DFT results

hexagonal YbPdTl [P-62m, no. 189]
functional: r2SCAN
DOS at EF: 0.82 per eV per atom

tetragonal BaMg2In [P4/nmm, no. 129]
functional: r2SCAN
DOS at EF: 0.56 per eV per atom

Mg2HfPd3 [P4/mmm]
functional: r2SCAN
DOS at EF: 0.47 per eV per atom

Y2Cu2Sb [P4/mbm]
functional: r2SCAN
DOS at EF: 0.54 per eV per atom

orthorhombic Ca8Al2Bi [Immm, no. 71]
functional: r2SCAN
DOS at EF: 0.53 per eV per atom

tetragonal Sr2Au3Zn4Bi [P-4m2, no. 115]
functional: r2SCAN
DOS at EF: 0.39 per eV per atom

tetragonal Mg5In4Bi [P4/mmm, no. 123]
functional: r2SCAN
DOS at EF: 0.41 per eV per atom

monoclinic Fe5Co [C2/m, no. 12]
functional: r2SCAN
DOS at EF: 0.50 per eV per atom

rhombohedral Hf2Au2Zn15 [R-3m, no. 166]
functional: r2SCAN
DOS at EF: 0.23 per eV per atom

rhombohedral La4Sc [R-3m, no. 166]
functional: r2SCAN
DOS at EF: 1.05 per eV per atom

rhombohedral Mn3VSe8 [R-3m, no. 166]
functional: r2SCAN+rVV10
DOS at EF: 0.29 per eV per atom

hexagonal Sr2CaMg6 [P6/mmm, no. 191]
functional: r2SCAN
DOS at EF: 0.81 per eV per atom

trigonal Ta2NbFe8Ga [P3m1, no. 156]
functional: r2SCAN
DOS at EF: 0.66 per eV per atom

trigonal Ca3Mg2Ni2As4 [P-3m1, no. 164]
functional: r2SCAN
DOS at EF: 0.37 per eV per atom

Ni5Pt2Si3 [Cmc21]
functional: r2SCAN
DOS at EF: 0.51 per eV per atom

tetragonal Zn5Al2 [P4/mbm, no. 127]
functional: r2SCAN
DOS at EF: 0.32 per eV per atom

TaPt9Zn2 [P4/mmm]
functional: r2SCAN
DOS at EF: 0.67 per eV per atom

tetragonal Sr8Sc [I4/mmm, no. 139]
functional: r2SCAN
DOS at EF: 1.13 per eV per atom

hexagonal Ba4Sn9Bi3 [P6_3/mmc, no. 194]
functional: r2SCAN
DOS at EF: 0.44 per eV per atom

rhombohedral La4InGa2 [R-3m, no. 166]
functional: r2SCAN
DOS at EF: 1.05 per eV per atom

rhombohedral Ca2Ni17 [R-3m, no. 166]
functional: r2SCAN
DOS at EF: 0.94 per eV per atom

Ba6PdPtAu2 [R3]
functional: r2SCAN
DOS at EF: 0.47 per eV per atom

Mn3O2F6 [Pc]
functional: r2SCAN+U
DOS at EF: 0.017 per eV per atom

monoclinic niobium ditelluride [C2/m, no. 12]
functional: r2SCAN+rVV10
DOS at EF: 0.36 per eV per atom

orthorhombic Au2InSn [Pmmn, no. 59]
functional: r2SCAN
DOS at EF: 0.29 per eV per atom

orthorhombic LaYAuSi3 [Fmmm, no. 69]
functional: r2SCAN
DOS at EF: 0.31 per eV per atom

hexagonal Cm2Cu2I [P-6m2, no. 187]
functional: r2SCAN+rVV10
DOS at EF: 0.44 per eV per atom

orthorhombic YPd4P2 [Pnma, no. 62]
functional: r2SCAN
DOS at EF: 0.32 per eV per atom

monoclinic Ba4Au2Bi5 [P2/m, no. 10]
functional: r2SCAN+rVV10
DOS at EF: 0.34 per eV per atom

tetragonal ErZnSn2 [P4/nmm, no. 129]
functional: r2SCAN
DOS at EF: 0.38 per eV per atom

Pd5Cu4In [P4/mmm]
functional: r2SCAN
DOS at EF: 0.25 per eV per atom

Y6MgAg5 [Immm]
functional: r2SCAN
DOS at EF: 0.61 per eV per atom